DFT results

formula & space group & theory & calculated band gap Eg [eV] \\
\hline
Ni₇Si₂ & P3̄1m & r2SCAN meta-GGA & 0.00 \\